{"compound": "YGa2Sc9N12", "space_group": "C2/m", "method": "GGA-PBEsol", "remark": "doubtful: it includes the strain energy of another functional's geometry", "enthalpy of mixing ΔH_mix from the Cmmm end members YSc3N4 and GaSc3N4 [meV per atom]": 13.65}